## amorphous InGaZnO4, hydroxyl's O at interstitial H (charge -1; with two electrons trapped on metals)
HSE06 on r2SCAN geometries results
remark: such values missed their lab check; a learned potential made the glass; some sites may ionize in a larger cell; some sites aren't minima in HSE06; most sites include a lasting rearrangement of the glass; most sites are probably less stable than at charge +1
size of the quadrupole coupling C_Q of ¹⁷O (mean over 63 sites): 5.76 MHz
size of the quadrupole coupling C_Q of ¹⁷O (lowest of 63 sites): 4.00 MHz
size of the quadrupole coupling C_Q of ¹⁷O (highest of 63 sites): 7.53 MHz
scatter (1σ) of the size of the quadrupole coupling C_Q of ¹⁷O (over 63 sites): 0.85 MHz
size of the quadrupole coupling C_Q of ¹⁷O (mean over the 4 sites where it's bonded to 2 Ga): 6.27 MHz
size of the quadrupole coupling C_Q of ¹⁷O (mean over the 3 sites where it's bonded to 2 Ga and 1 Zn): 5.23 MHz

## tBuNH2 adsorbed on hydroxylated monoclinic HfO2(-111), with 2.3 terminal OH and 2.3 bridging OH per nm², molecular adsorption, coverage 0.76 nm⁻²
rev-vdW-DF2//r2SCAN+rVV10 results
remark: not checked against measurements
adsorption energy (negative if bound): -1.38 eV

## cubic O3Sc2 [Ia-3, No. 206], missing O atom next to N on the O site (v_O–N_O), charge -1, atom: Sc with 1 N at 2.10 Å and 4 O at 2.12 to 2.20 Å, 2.1 Å from the defect
PBEsol ΔSCF on r2SCAN geometries results
remark: such values missed their lab check, which had only other elements
core-level Sc 2p binding-energy shift (relative to the same site in the perfect crystal): -1.51 eV
core-level Sc 2p binding-energy shift (relative to the mean over Sc's sites in the perfect crystal): -1.53 eV

## gaseous HfCpF, name: (cyclopentadienyl)fluorohafnium
binary-encounter-Bethe (BEB) theory on Hartree-Fock orbitals with an ωB97M-V threshold results
remark: not checked against measurements; its ionization threshold is unsure; Hartree-Fock's electronic state may differ from DFT's; spin-contaminated
total electron-impact ionization cross section at 8 eV: 0.413 Å²
total electron-impact ionization cross section at 10 eV: 1.29 Å²
total electron-impact ionization cross section at 12 eV: 2.55 Å²
total electron-impact ionization cross section at 15 eV: 4.11 Å²
total electron-impact ionization cross section at 20 eV: 7.18 Å²
total electron-impact ionization cross section at 30 eV: 11.7 Å²

## TiO2 in the rutile structure with Zr occupying 1 of the Ti sites in 8 formula units, (001) thin film at an equibiaxial strain of 0%, C2/m phase, axes of the rutile prototype with a ≤ b
PBEsol results
remark: the same calculation in PBEsol on the r2SCAN+rVV10 structure missed its lab check
optical permittivity along a: 6.72
optical permittivity along b: 6.72
optical permittivity along c: 8.09

## TiN(100) (clean surface), tricarbonyl(2,3-dimethylbutadiene)ruthenium adsorbed, 1.16 nm² periodic slab model
transition-state theory on rev-vdW-DF2//r2SCAN+rVV10 results
remark: not checked against measurements
Arrhenius activation energy of molecular desorption (250 °C): 1.22 eV
log10 of the rate constant of molecular desorption in s⁻¹ (150 °C): 5.9
log10 of the rate constant of molecular desorption in s⁻¹ (250 °C): 8.7
log10 of the rate constant of molecular desorption in s⁻¹ (350 °C): 10.6
log10 of the rate constant of molecular desorption in s⁻¹ (450 °C): 11.9

## CCHCHCHCCHC* → CCHCHCHC* + CHC* on Ir(111)
optB88-vdW//rev-vdW-DF2 results
remark: not checked against measurements
reaction energy (each species adsorbed separately): 0.27 eV

## lithium-intercalated graphite (C6Li)
TASK results
remark: not checked against measurements
product ρλ of resistivity and mean free path (constant mean free path, along a): 9.08 ×10⁻¹⁶ Ω m²
product ρλ of resistivity and mean free path (constant mean free path, along c): 50.3 ×10⁻¹⁶ Ω m²
product ρλ of resistivity and mean free path (constant mean free path, averaged over directions): 12.5 ×10⁻¹⁶ Ω m²

## Pt(111) (clean surface), reaction MoCl5 → MoCl4* + Cl* at a full inhibitor layer of acetylacetone (enol) (bound by Hacac → C5H7O2* + ½ H2; 2.4 per nm²), 1.67 nm² supercell, gas pressure 10 Pa
transition-state theory on r2SCAN+rVV10 results
remark: not checked against measurements; a higher saddle may lie on the way; a surface atom is drawn up, over an unknown barrier; an unconfirmed saddle; the inhibitors move aside, over an unknown barrier; with estimated vibrations
log10 of the prefactor of the reaction from the adsorbed state in s⁻¹ (400 °C): 13.2
log10 of the rate constant of the reaction from the adsorbed state in s⁻¹ (400 °C): -1.3

## (010)-oriented monoclinic ZrO2 between two (001)-oriented TiN electrodes with O added at an areal density of 5.5 nm⁻², Ti atom (bonded to 1 O at 1.98 Å and 5 N at 2.09 to 2.14 Å; 2.2 Å from the defect's centre; in the electrode's outer plane) at an O vacancy (2.0 Å into the monoclinic ZrO2(010) from the electrode's outer plane) in a stack
r2SCAN ΔSCF results
remark: atoms' shifts narrowly missed their lab check; one small model of the interface; includes a wider rearrangement of the stack; atoms move off their sites; the defect has rebonded away from its first site
core-level Ti 2p3/2 binding energy (from the Fermi level, calibrated to one measured line): 455.89 eV
core-level Ti 2p binding-energy shift (relative to the mean line inside the electrode without the defect): 0.85 eV

## Ti2AlC MAX phase [P63/mmc]
r2SCAN results
remark: not checked against measurements
product ρλ of resistivity and mean free path (constant mean free path, along a): 12.4 ×10⁻¹⁶ Ω m²
product ρλ of resistivity and mean free path (constant mean free path, along c): 51.4 ×10⁻¹⁶ Ω m²
product ρλ of resistivity and mean free path (constant mean free path, averaged over directions): 16.6 ×10⁻¹⁶ Ω m²

## NNb [P-6m2, No. 187], Al on the Nb site (Al_Nb)
r2SCAN results
remark: not checked against measurements
solution energy (against bulk Al and bulk Nb): 2.76 eV

## β-Si3N4(0001) with 6.0 NH2 and 6.0 NH per nm², etch step (*N)ZrF3 + HF(g) → *NH + ZrF4(g) (HF breaking the last Zr-N back bond; once the site has reacted with 2 HF; Zr in place of the reacting Si atom; the site also has a dative bond to *NH2), 1.50 nm² cell
transition-state theory on HSE06-D3(BJ)//r2SCAN+rVV10 results
remark: r2SCAN+rVV10 missed its lab check on barriers; a lower adsorbed state, with the proton already passed, may exist; the products lie above the transition state
log10 of the rate constant of crossing the barrier in s⁻¹ (from the adsorbed state, 25 °C): -5.1
log10 of the rate constant of crossing the barrier in s⁻¹ (from the adsorbed state, 250 °C): 2.5
log10 of the rate constant of crossing the barrier in s⁻¹ (from the adsorbed state, 600 °C): 6.5

## Ba-doped, O-deficient tetragonal HfO2 (P42/nmc) with Ba on 3.12% of cation sites and compensating vacancies on 1.56% of O sites, εxx = εyy = 0% referred to the polar phase's (111) plane, this phase's own lowest-energy orientation, one SQS realization, Hf31BaO63
r2SCAN results
remark: not checked against measurements; the tetragonal cell is distorted, and is tetragonal only on average
shortest edge of the pseudocubic cell: 5.105 Å
middle edge of the pseudocubic cell: 5.112 Å
longest edge of the pseudocubic cell: 5.134 Å

## OsTaTe4 [Pmn21, No. 31], crystal structure from r²SCAN, cell edges a, b, c in order of increasing length
HSE06 + Boltzmann transport with a constant relaxation time results
remark: the same calculation in r2SCAN missed its lab check on Hall coefficients for a constant mean free path; without dispersion, so weakly bound layers or chains may lie too far apart; so anisotropic that a polycrystal's value can lie far from the mean
ordinary weak-field Hall coefficient at 295 K (negative if electron-like) (field along a): 47.4 ×10⁻¹⁰ m³/C
ordinary weak-field Hall coefficient at 295 K (negative if electron-like) (field along b): 17.0 ×10⁻¹⁰ m³/C
ordinary weak-field Hall coefficient at 295 K (negative if electron-like) (field along c): 11.8 ×10⁻¹⁰ m³/C
ordinary weak-field Hall coefficient at 295 K (negative if electron-like) (averaged over directions): 25.4 ×10⁻¹⁰ m³/C

## Co(CH3CH(CH3)NCHCNCH(CH3)CH3) adsorbed at the (111) face of CoSi2 with Si termination
r2SCAN+rVV10//rev-vdW-DF2 results
remark: the same calculation in rev-vdW-DF2 missed its lab check
formation energy (against Co(s), CH4(g), NH3(g) and H2(g)): 6.36 eV